Calculated properties

monoclinic gallium(III) oxide, N_O-Ca_Ga pair
functional: PBE0
metastable (0/−1) acceptor level above the valence band: 2.58 eV

monoclinic hafnia [P21/c, monoclinic], Li_i-V_Hf pair
functional: r2SCAN meta-GGA
remark: the host may rearrange around v_Hf–Li_i(0)
metastable (0/−1) acceptor level above the valence band: 0.74 eV

hexagonal lanthana [P-3m1, trigonal], H_i-N_O pair
functional: r2SCAN meta-GGA
metastable (+4/+3) transition level above the valence band: 0.69 eV
metastable (+1/0) donor level above the valence band: 0.47 eV
metastable (0/−1) acceptor level above the valence band: 4.13 eV
metastable (−1/−2) double acceptor level above the valence band: 2.55 eV

ordered Hf0.5Zr0.5O2 [Pc, monoclinic], Ga_Hf, long-range-ordered alloy
functional: HSE06 hybrid DFT
metastable (−1/−2) double acceptor level above the valence band: 5.43 eV
metastable (−1/−2) double acceptor level below the conduction band: 0.15 eV

corundum (aluminum oxide), Cu_i-Zn_Al pair
functional: r2SCAN meta-GGA
remark: Zn_Al–Cu_i can rearrange into a lower defect
metastable (0/−1) acceptor level above the valence band: 6.79 eV

rutile germania [P42/mnm, tetragonal], V_Ge-Sb_Ge pair
functional: HSE06 hybrid DFT
remark: the host may rearrange around Sb_Ge–v_Ge(+3); a lower state of Sb_Ge–v_Ge(+3) may be missing
metastable (+3/+2) triple donor level above the valence band: 1.32 eV
metastable (+3/+2) triple donor level below the conduction band: 2.42 eV

anatase TiO2 [I41/amd], N on O's site next to interstitial H
functional: HSE06 hybrid DFT
metastable (+2/+1) double donor level above the valence band: 2.52 eV
metastable (+2/+1) double donor level below the conduction band: 1.13 eV
metastable (+1/0) donor level above the valence band: 1.31 eV
metastable (+1/0) donor level below the conduction band: 2.33 eV

hafnon (hafnium silicate), V_Si-Ti_Hf pair
functional: r2SCAN meta-GGA
remark: Ti_Hf–v_Si(0) can rearrange into a lower defect; the host may rearrange around Ti_Hf–v_Si(0); Ti_Hf–v_Si can rearrange into a lower defect
metastable (0/−1) acceptor level above the valence band: 1.22 eV

monoclinic zirconium dioxide, Ta_Zr-N_O pair
functional: HSE06 hybrid DFT
remark: N_O–Ta_Zr(+6) may not be converged
metastable (+7/+6) transition level above the valence band: 0.20 eV
metastable (+7/+6) transition level below the conduction band: 5.00 eV

low quartz (silica), N_O-C_O pair
functional: r2SCAN meta-GGA
remark: C_O–N_O(-3) may not be converged
metastable (−2/−3) triple acceptor level above the valence band: 5.39 eV

sinoite (disilicon dinitride oxide), P_Si-F_O pair
functional: r2SCAN meta-GGA
metastable (0/−1) acceptor level above the valence band: 4.83 eV
metastable (−1/−2) double acceptor level above the valence band: 4.26 eV
metastable (−2/−3) triple acceptor level above the valence band: 5.56 eV

zinc-blende gallium arsenide, Si_Ga-O_As pair
functional: r2SCAN meta-GGA
metastable (+2/+1) double donor level above the valence band: 0.58 eV
metastable (+1/0) donor level above the valence band: 0.14 eV